Simulation summary

The (110) surface of CaLaS2 (P4/mmm) (slab thickness = 11.5 Å) was studied in optB88-vdW, where its WF equals 2.23 eV.
Within SCAN, Rb2CuAgHfTe4 (C222) (remark: doubtful: it includes the strain energy of another functional's geometry) is found to have an enthalpy of mixing ΔH_mix from the C222 end members Rb2Cu2HfTe4 and Rb2Ag2HfTe4 of -1.924 meV/atom.
A film, in (100) orientation, of Y2HfGa2 (≈14-Å-thick layer with the outermost Ga substituted by In, indices in the ordered crystal's lattice basis) was studied in HSE, where its theoretical bandgap energy equals 0.00 eV.
Within TM, Mn substituting for Cu in stannite Cu2HgGeS4 (I-42m) (1 in 8) (remark: doubtful: the moment doesn't fit the electron count, so bands are partly filled on this k-mesh) is found to have a net magnetic moment of the simulation cell (spin only) of 4.585 μB and a largest on-site spin moment of 4.155 μB.
A zirconium atom occupying a tantalum lattice site (Zr_{Ta}) in TaVAl6 (P4/mmm) (1-in-4 replacement) was studied in GGA-PBEsol, where its substitution energy E_sub equals -0.53 eV.
Within v2-sregTM, a sulfur atom occupying a phosphorus lattice site (S_{P}) (site 2 of 3) in In6N2P3Sb (Pm) (1-in-6 replacement) is found to have an electronic DOS in a window of about ±0.4 eV centered on the Fermi energy of 0.156 states/eV per atom.
The neutral hafnium self-interstitial (Hf_{i}) in TiHf2NbO8 (P1) (supercell size: 36 atoms, reference: pure elements) was studied in GGA-PBEsol (remark: doubtful), where its defect formation enthalpy ΔH_f equals 1.72 eV.
The (101) surface of Nb4CrSi3 (I4/mcm) (slab thickness = 6.6 Å) was studied in GGA-PBEsol (remark: doubtful), where its surface energy equals 2.62 J/m^2.